First-principles data

compound  space group  theory  remark  result
orthorhombic NaMn3CrTe5  Ama2  DFT-HSE06  -  calculated energy gap 0.47 eV
Rb3Ti4F16  P-4m2  DFT-r2SCAN  the magnetic order is undecided  largest atomic magnetic moment 0.52 μ_B; μ_0M_s 0.09 T; absolute spin polarisation at the Fermi level 100 %; FM stabilisation energy against the most favourable competing order 0.0 meV per magnetic atom